VASP (PBE, one k-point) predicts that a Si layer (4 µm, dopant density 1e15 atoms/cm³) containing Se–Ga defects has a first level above the valence edge of 0.707 eV, a last level's depth under the conduction edge of 0.448 eV and a log10 of the dark current of -16.9 A/cm².
VASP (PBE, one k-point) predicts that Se in 1.9 µm of silicon, doped to 2e14 cm⁻³ has a first level above the valence edge of 0.368 eV, a last level's depth under the conduction edge of 0.452 eV and a log10 of the dark current of -16.6 A/cm².